Computed values

rutile-type TiO2 with 2 substitutional Al on the Ti sublattice and 1 vacancy on the O sublattice per 12-formula-unit cell, zero-stress geometry in Pm, lowest-energy atomic arrangement found, directions of the perfect rutile cell, taking a ≤ b / r²SCAN+rVV10 (remark: not checked against measurements; the cell is polar, so this may be a frozen ferroelectric's response; undoped rutile TiO2 comes out much too soft; includes local shifts around the defects) / ionic dipole moment per unit volume from formal charges 6.1 μC/cm²
anatase TiO2 with 1 Zr for Ti in 8 formula units, (101) film at -2% biaxial strain, space group Cm, the ideal anatase cell's axes / DFT-PBEsol (remark: not checked against measurements; the cell is polar, so this may be a frozen ferroelectric's response; includes local shifts around the defects) / ionic dipole moment per unit volume from formal charges 2.0 μC/cm²